According to DFT-LDA, ScInTiSiO7 (P1) (on the lattice of ScInGeSiO7) has an orientationally averaged effective hole mass (harmonic average) of 1.678 m_e.
According to SCAN, SrPbTi2O6 (Amm2, No. 38) (remark: doubtful) has an orientationally averaged effective hole mass (harmonic average) of 1.470 m_e.
According to DFT (PBEsol), Y2OSe2 (Pnma, No. 62) has an orientationally averaged effective hole mass (harmonic average) of 0.643 m_e.
At the DFT (PBE) level, Sn2CO6 (C222) (at 6 GPa) (remark: doubtful) shows an orientationally averaged effective hole mass (harmonic average) of 4.787 m_e.
At the DFT (PBEsol) level, CaMg2PBi (P3m1, No. 156) (+3.6% biaxial strain in (11-20), no Poisson relaxation) (remark: doubtful: the gap is so narrow that the bands may be inverted) shows an orientationally averaged effective hole mass (harmonic average) of 0.153 m_e.
According to LAK, CaH12O6Br2 (P321, No. 150) (remark: doubtful) has an orientationally averaged effective hole mass (harmonic average) of 1.330 m_e.
At the non-SCC DFTB+LJ (tight binding) level, h-BN ([1-100] axis strained uniaxially by +1.6%) (remark: doubtful) shows an orientationally averaged effective hole mass (harmonic average) of 0.976 m_e.
At the DFT (PBEsol) level, 2H-SiC (P6_3mc, No. 186) ([0001] axis strained uniaxially by -0.5%) shows an orientationally averaged effective hole mass (harmonic average) of 0.807 m_e, a ΔE vs. the undeformed cell of 0.446 meV/atom and a longitudinal stress in uniaxial tension (+) or compression (−) of -2.693 GPa. Experimentally, unstrained SiC (phase not stated) has a hole mass of 1 m_e.
According to DFT (PBEsol), Pb2AlTaO6 (P4/mmm, No. 123) has an orientationally averaged effective hole mass (harmonic average) of 0.479 m_e.
At the RPBE level, a 2D slab of WMoSe3Te (uniaxial ΔL/L_0 = -0.75% along the in-plane direction orthogonal to a shortest lattice vector) shows an orientationally averaged effective hole mass (harmonic average) of 0.568 m_e.
At the DFT (PBEsol) level, BaSrZr2O6 (Pmm2, No. 25) ([100] axis strained uniaxially by -1%) (remark: doubtful) shows an orientationally averaged effective hole mass (harmonic average) of 1.431 m_e.
According to DFT (PBEsol), NbVWO8 (Cm) has an orientationally averaged effective hole mass (harmonic average) of 2.166 m_e.
According to DFT (PBE), HfSiC2 (P6_3mc, No. 186) (+1.6% biaxial strain in (0001), no Poisson relaxation) has an orientationally averaged effective hole mass (harmonic average) of 0.503 m_e.
At the PBEsol+D3(BJ) level, GaAl5P3As3 (P3m1) (-1% biaxial strain in the (0001) plane) shows an orientationally averaged effective hole mass (harmonic average) of 0.302 m_e, a ΔE vs. the undeformed cell of 2.431 meV/atom and a direction-averaged in-plane stress σ_ip (positive for tension) of -1.832 GPa.
According to DFT (PBEsol), NaLi2Sc3N3Cl3 (Cm, No. 8) (+2.4% biaxial strain parallel to (010)) (remark: doubtful) has an orientationally averaged effective hole mass (harmonic average) of 4.034 m_e.
According to DFT (PBE), Pb2SSe (Pmm2) (remark: doubtful) has an orientationally averaged effective hole mass (harmonic average) of 0.130 m_e.